Within ωB97M-V//r2SCAN+rVV10, the reaction O-H* + O-SiH2Cl* → (O)2SiH2* + HCl (later ligand exchange; following O-H* + SiH2Cl2 → O-SiH2Cl* + HCl; the grafted Si is bonded to one O of the surface) on OH-terminated amorphous InGaZnO4 (6.9 OH/nm²) (1.16 nm² cell) (remark: not checked against measurements; may be largely strain; one patch of a glass that a learned potential made) is found to have an energy change of reaction, final state = separated products of 0.51 eV, a reaction energy, final state = products on the surface before desorption of 0.11 eV and an energy of desorption of the gaseous product of 0.40 eV.

Within r2SCAN+rVV10, the reaction O-H* + HfCp2Cl2 → O-Hf(C5H5)2Cl* + HCl (HfCp2Cl2 = dichlorobis(cyclopentadienyl)hafnium) at a full inhibitor layer of bis(dimethylamino)dimethylsilane (bound by SiMe2(NMe2)2 + H* → SiC4H12N* + C2H7N; 2.1 per nm²), less one molecule per cell, on a-SiO2 with a surface OH coverage of 4.1 per nm² (1.45 nm² cell) (remark: not checked against measurements; one patch of a glass that a learned potential made; the reference layer relaxed to a lower form; the slab has a lower form) is found to have an apparent barrier (transition state vs. separated reactants) of 0.34 eV, a surface reaction barrier starting from the adsorbed state of 1.20 eV, a ΔETS, inhibited minus uninhibited surface, each at its best site of 0.78 eV, a ΔE, separated reactants → adsorbed products of -0.08 eV and a reaction energy including product desorption, relative to the separated reactants of 0.09 eV.